Simulation summary

r2SCAN+SOC run on Ga2Pt2Ba (P4/nmm), neutral V_Ba, 30 atoms per supercell, pure elements as reference (remark: doubtful: it includes the strain energy of another functional's geometry) finished: defect formation energy = 3.5 eV
HSE06 run on PdLa2As2 (P63/mmc), neutral La_i, 30 atoms per supercell, pure elements as reference (remark: doubtful: it includes the strain energy of another functional's geometry) finished: defect formation energy = 2.2 eV
r2SCAN run on Sn4Zn3AgBa2 (P-4m2), neutral Sn_i, 30 atoms per supercell, pure elements as reference finished: defect formation energy = 1.9 eV
mBEEF run on Sn2PbS3 (P-1), neutral Sn_Pb, 36 atoms per supercell, pure elements as reference (remark: doubtful: it includes the strain energy of another functional's geometry) finished: defect formation energy = 0.1 eV
WC run on In2CuPd9 (P4/mmm), neutral Cu_Pd (site 2 of 4), 24 atoms per supercell, pure elements as reference (remark: doubtful: it includes the strain energy of another functional's geometry) finished: defect formation energy = 0.3 eV
HSE06 run on SnHgCuAgTe4 (I-4), neutral V_Sn, 32 atoms per supercell, pure elements as reference (remark: doubtful: it includes the strain energy of another functional's geometry) finished: defect formation energy = 3.5 eV
HSE06 run on In12MgCa3 (P4/mmm), neutral V_In (site 5 of 5), 32 atoms per supercell, pure elements as reference (remark: doubtful: it includes the strain energy of another functional's geometry) finished: defect formation energy = 0.6 eV
PBEsol run on AlAg5 (P4/mmm), neutral Al_Ag (site 3 of 3), 24-site supercell, μ_Ag at the Ag-rich limit finished: defect formation energy = -0.1 eV
PET-OMAD-S (machine-learned potential) run on Cu2AgSbSe4 (I-42m), neutral Sb_Se, 32 atoms per supercell, pure elements as reference finished: defect formation energy = 0.7 eV
r2SCAN+D3(BJ)-ATM run on AlGa5N3P3 (Cm), neutral V_Ga (next to 4 P), 36 atoms per supercell, pure elements as reference finished: defect formation energy = 2.8 eV
PBEsol run on Ba2GeBi5 (I4mm), neutral V_Ge, 32 atoms per supercell, pure elements as reference finished: defect formation energy = -0.1 eV
PBEsol run on Zn4SSe3 (P3m1), neutral Se vacancy (site 2 of 3), 32-atom cell, from the pure elements finished: defect formation energy = 3.5 eV
r2SCAN run on yttrium(III) selenide (Y2Se3) (C2/m), neutral V_Y (site 1 of 3), 30-site supercell, μ_Se at the Se-rich limit finished: defect formation energy = 3.6 eV
PBEsol run on InAuNi2Sb (P3m1), neutral V_Au, 45 atoms per supercell, pure elements as reference finished: defect formation energy = 0.8 eV
rVV10 run on Sn2OF2 (C2/m), neutral Sn vacancy (3-fold site), 30-atom cell, from the pure elements finished: defect formation energy = 3.5 eV
r2SCAN run on pyrite-type PtP2 (Pa-3), neutral P vacancy, 24-atom cell, P-rich finished: defect formation energy = 3.8 eV